First-principles data

Compound & Symmetry & Case & observed & Functional & Remark & Result \\
\hline
Ag$_3$Bi & P$\bar{6}$m2, #187 & - & - & DFT-PBE & - & calculated VBM–CBM gap 0.0 eV \\
ZrSSe & R3m, #160 & - & ZrSSe (P-3m1): band gap 1.46 eV (single crystal, n-type, approximate) & GFN1-xTB (tight binding) & doubtful: it relaxed to a cell whose proportions differ from the given one's by over 8% & calculated VBM–CBM gap 0.1 eV \\
ordered Ba$_{0.5}$Ca$_{0.5}$GaBi & P2/m, #10 & -1.2% [100] uniaxial strain & - & DFT-PBEsol & - & N(E) within ~0.2 eV of E$_F$ 0.355 states/eV per atom; strain energy E$_s$ 0.622 meV/atom; uniaxial stress σ (positive in tension) -0.463 GPa \\
TlGa$_3$AlAs$_5$ & R3m, #160 & - & - & PET-MAD-S 1.6+D3(BJ) (machine-learned potential) & without LO-TO splitting & highest Γ-point phonon frequency 371 cm⁻¹ \\
TaIrCoNi & Pmmm, #47 & - & - & TPSS & - & N(E) within ~0.2 eV of E$_F$ 0.483 states/eV per atom; mean magnitude of the group velocity on the Fermi surface 3.237 10⁵ m/s; spin polarisation near the Fermi level -56.98 %; highest spin moment of any atom 0.668 μB \\
VC & Fm$\bar{3}$m, #225 & cell parameters taken from TaC & - & PW91 & - & magnetization M 0.0 μ_B/atom \\
Ba$_3$HfTi$_2$O$_9$ & Amm2, #38 & -2.4% [001] uniaxial strain & - & SevenNet-l3i5+D3(BJ) (machine-learned potential) & - & V/N 14 A^3/atom \\
HfTi$_2$SiO$_8$ & C2/m, #12 & - & - & MACE-MPA-0 (machine-learned potential) & - & bulk elastic modulus 215 GPa \\
LaRu$_2$P$_2$ & I4/mmm, #139 & +1.2% biaxial strain parallel to (110) & - & WC & - & V/N 18 A^3/atom \\
CdMnCl$_4$ & - & 2D slab, under an in-plane biaxial strain of +3.6% & - & DFT-HSE06 & - & magnetization M 0.8 μ_B/atom \\
MgPbN$_2$ & R$\bar{3}$m, #166 & - & - & DFT-PBEsol & without LO-TO splitting & highest Γ-point phonon frequency 503 cm⁻¹ \\
Ba$_3$RuMn$_2$O$_9$ & R3m, #160 & - & - & DFT-PBE & doubtful: it includes the strain energy of another functional's geometry & E$_f$ -2.1 eV/atom \\
B4 ZnO & - & - & static permittivity 9 (300 K, bulk material) & DFT-PBEsol & doubtful & static ε$_r$ 11 \\
ReSSe & P$\bar{6}$m2, #187 & - & - & DFT-PBE & doubtful: it includes the strain energy of another functional's geometry & E$_f$ -0.2 eV/atom \\
Mo$_2$BC & I$\bar{4}$m2, #119 & +2% biaxial (001) strain at constant perpendicular cell length & - & DFT-PBEsol & - & N(E) within ~0.2 eV of E$_F$ 0.477 states/eV per atom; mean biaxial stress (tension positive) 13.89 GPa \\
NiTa2O6 & P42/mnm & - & - & DFT-PBE & - & E$_f$ -2.4 eV/atom \\
hexagonal BN & - & +2% biaxial strain parallel to (0001) & - & rev-vdW-DF2 & doubtful & harmonic average of the effective mass of holes over crystal directions 0.965 m₀ \\
MnNiP & P-62m & +0.8% biaxial strain in the (10-10) plane & - & PET-OMat-S (machine-learned potential) & - & strain energy E$_s$ 1.146 meV/atom; mean biaxial stress (tension positive) 1.891 GPa \\
BaPbHf$_2$O$_6$ & Cm, #8 & - & - & mBJ & doubtful & harmonic average of the effective mass of holes over crystal directions 1.899 m₀ \\
MgIn$_2$GeO$_6$ & P$\bar{6}$m2, #187 & - & - & DFT (LDA) & - & V/N 12 A^3/atom \\
GeAsSe & - & 2D slab, +1% in-plane uniaxial strain perpendicular to the shortest lattice vector & - & HSE06@PBE & - & calculated smallest direct gap 2.528 eV \\
K$_5$NaSe$_3$ & P$\bar{6}$2m, #189 & - & - & DFT-r2SCAN & - & mass density 2.309 g/cm^3; mean nearest-neighbour distance 3.074 Å; length of lattice vector a 8.931 Å; lattice parameter c 4.741 Å; average first-shell bond length around the K site 3.439 Å \\
Sr$_2$TiMnO$_6$ & P4/mmm, #123 & +2.4% [110] uniaxial strain & - & DFT-PBEsol & not the ground state & magnetization M 0.3 μ_B/atom \\
Zn2SeTe & P3m1 & +1.5% shear strain between [1-100] and [0001] & - & DFT-PBEsol & without LO-TO splitting & highest Γ-point phonon frequency 212 cm⁻¹ \\
K2PtC2 & P-3m1 & +3% uniaxial strain along [11-20] & - & GLLB-SC & doubtful & harmonic average of the effective mass of holes over crystal directions 0.576 m₀ \\
TiW2NbO8 & Pmmm & +3% uniaxial strain along [010], other dimensions held & - & DFT-PBEsol & - & N(E) within ~0.4 eV of E$_F$ 0.489 states/eV per atom; strain energy E$_s$ 16.99 meV/atom; uniaxial stress σ (positive in tension) 16.30 GPa \\
FeCoF2Cl2 & Cmmm & - & - & DFT (LDA) & - & E$_f$ -1.3 eV/atom \\
Cs$_3$MnZn$_2$F$_9$ & P6$_3$/mmc, #194 & - & - & PBE+U & - & V/N 17 A^3/atom \\
TaSiC$_2$ & P3m1, #156 & +2.25% biaxial (0001) strain at constant perpendicular cell length & - & MACE-MPA-0 (machine-learned potential) & - & strain energy E$_s$ 15.32 meV/atom; mean biaxial stress (tension positive) 8.397 GPa \\
SrMgTi$_2$O$_6$ & I$\bar{4}$2m, #121 & - & - & DFT-PBEsol & - & V/N 11 A^3/atom \\
ordered Hg$_{0.25}$Zn$_{0.75}$S$_{0.5}$Se$_{0.5}$ & Amm2, #38 & +1% biaxial strain parallel to (010) & - & WC & - & conduction-band effective mass 0.08 m₀ \\
Ta$_2$Cl & C2/m, #12 & - & - & DFT-r2SCAN & - & E$_f$ -0.1 eV/atom \\